crystal	case	theory	remark	isotropic ¹⁷O hyperfine coupling a [MHz]	axial ¹⁷O hyperfine coupling b (A∥ = a + 2b) [MHz]
monoclinic hafnium oxide	Lu_Hf-Zr_Hf associate, charge +1, spin 1, about C1 symmetry, nucleus: O with 1 Zr at 2.07 Å, 1 Hf at 2.10 Å, 1 O at 2.34 Å and 1 Lu at 2.43 Å, 2.95 Å from the atom with the most spin	r²SCAN on HSE06 geometries	in a test radical the isotropic part was over 25% off the all-electron value	-34.9	-34.8